DFT results

fluorite-type In2Pt, Au_Pt, on 1 of 8 sublattice sites / PBEsol / mean density of states in a window of roughly ±0.4 eV centred on EF: 0.405 states/eV per atom
rock-salt PbSe [Fm-3m], (001) surface, 15.4 Å film / PBEsol / valence band maximum below the vacuum level: 4.44 eV
MoS2TaTe2 [#187], Sb_Mo, on 1 of 4 sublattice sites / rev-vdW-DF2 (remark: doubtful) / mean density of states in a window of roughly ±0.4 eV centred on EF: 0.575 states/eV per atom
Li2NbBiO6 [R-3], (11-20) surface, 7.9 Å film / PBE / mean NN distance: 1.950 Å / film thickness t from the outermost nuclear positions: 7.237 Å / shortest nearest-neighbor distance: 1.775 Å
(001) monoclinic AlGaO3 surface [#12], slab thickness = 11.0 Å / LDA / surface formation energy: 2.39 J m-2
SnF4 [I4/mmm], sheet, 4 layers / r²SCAN+D3(BJ) / cleavage energy Ecl: 0.48 J m-2
HgTe [F-43m], (110) surface, 9.4 Å film / SevenNet-0 (machine-learned potential) / surface formation energy: 0.05 J m-2
ordered In0.75Ga0.25Te0.5Se0.5 [#156], V_Ga (q = 0), supercell of 32 atoms / r2SCAN (remark: doubtful) / total spin moment per cell: 1 μB
ordered In0.5Al0.5As0.5Sb0.5 [#160], V_Al (q = 0), supercell of 28 atoms / r2SCAN / mean outward displacement of first-shell atoms from the defect site: -0.136 Å / largest atomic shift in the host crystal: 0.530 Å
MoSeTe [#8], two-dimensional crystal, 3 ML / LDA (remark: doubtful) / CBM depth below vacuum: 4.12 eV
bct C [I4/mmm], neutral F interstitial, 32-atom cell / LDA (remark: doubtful: the moment doesn't fit the electron count, so bands are partly filled on this k-mesh) / total spin moment per cell: 0.562 μB / maximum site-projected spin moment: 0.056 μB
Mo2SeTe3 [P21/m], sheet, 2 layers / HSEsol / valence band maximum below the vacuum level: 5.01 eV